Computed values

TiAcO₃ (100) [#62] by DFT (r2SCAN) => E_vac − EF 2.82 eV
GeSiTe3 [P-31m] by r2SCAN+D4 => E_form -0.06 eV per atom
GaAlN2 [P3m1], temperature: 300 by DFT (r2SCAN) => lattice thermal conductivity along the most conductive direction at 300 K (BTE, r2SCAN) 212.97 W/m-K, κL (avg., isotopically pure, 300 K, r2SCAN-BTE) 200.30 W/m-K, τ_4ph⁻¹/τ_tot⁻¹ for heat-carrying modes (r2SCAN-BTE, T = 300 K) 3.0 %, MFP below which phonons contribute 50% of κ_lat at 300 K (r²SCAN, BTE) 527.5 nm, aa component of the lattice thermal conductivity tensor at 300 K (BTE with r2SCAN force constants) 212.97 W/m-K, κ_lat,b (300 K, BTE, r2SCAN) 212.97 W/m-K
AgCdSCl [P4/mmm] by r2SCANh => E_form -0.69 eV per atom
Li3Pt4Ge [Im-3m] by DFT (r2SCAN) => mass per unit volume 13.95 g/cc, formation energy ΔEcp relative to the most competing phases -19 meV/atom, cohesive energy Ec 4.57 eV per atom, electronic density of states at the Fermi level N(EF) 0.13 per eV per atom
Sr4Sb2Te [I-42d] by r2SCAN+rVV10 => formation energy ΔEcp relative to the most competing phases -32 meV/atom
MoZr₂N₂ [#129] by DFT-PBEsol => mass per unit volume 8.05 g/cc, formation energy ΔEcp relative to the most competing phases -3 meV/atom, electronic density of states at the Fermi level N(EF) 0.20 per eV per atom
NiLa₄I₃ [#187] by DFT (r2SCAN) => E_form -0.98 eV per atom
Zn₂SiS₂ [#160], temperature: 300 by Boltzmann equation in the hybrid HSE06 => orientationally averaged κph at T = 300 K from the BTE with HSE06 force constants 20.82 W/m-K, smallest eigenvalue of κ_lat (HSE06, phonon BTE, T = 300 K) 18.46 W/m-K, κph anisotropy ratio (max/min, 300 K, HSE06-BTE) 1.19, HSE06-BTE average phonon linewidth normalized by frequency at 300 K 1.50 %, ratio of coherences' conductivity κC to total lattice thermal conductivity at 300 K (Boltzmann equation, HSE06) 1.01 %
SnCd₂GeP₄ [#82] by strained cells' levels (r2SCAN, without spin-orbit coupling) => deformation potential Ξ of the conduction band 6.8 eV
HfMgTeO₆ [#102] by DFT (r2SCAN) => shear modulus G 97 GPa, elastic modulus 246 GPa
ZnSiAs₂ (zinc silicon diarsenide) [#24] by r2SCAN+rVV10 => E_form -0.25 eV per atom; vs lab value: ZnSiAs2 (I-42d): formation enthalpy = -0.241 eV/atom
Nb₄CaNa₃O₁₂ [#6] by r2SCAN+rVV10 => volume 11.7 Å3/atom
PbTa2O6 [R-3m] by r2SCANh => net magnetization 0.00 μB/atom
GaInSe₂ [#160] by HSE06+D3 => E_form -0.61 eV per atom
Y₃N₂S [#164] by DFT (r2SCAN) => E_form -2.06 eV per atom